Calculated properties

crystal & symmetry & method & result \\
\hline
Zn$_{2}$SnO$_{4}$ & Pbam, no. 55 & HSE06 hybrid DFT & calculated lowest direct bandgap 3.21 eV; calculated E$_{g}$ (with SOC) 3.18 eV \\
CaGa$_{2}$O(BO$_{3}$)$_{2}$ & R32, no. 155 & HSE06 hybrid DFT & calculated lowest direct bandgap 5.79 eV; ρ 3.14 g/cc; formation energy with respect to competing phases 18 meV per atom \\
AgAsO$_{3}$ & P-1, no. 2 & r2SCAN meta-GGA & calculated lowest direct bandgap 0.90 eV \\
AgCuCdSiTeSe$_{3}$ & P1, no. 1 & HSE06 hybrid DFT & calculated lowest direct bandgap 1.26 eV; calculated E$_{g}$ (with SOC) 1.17 eV \\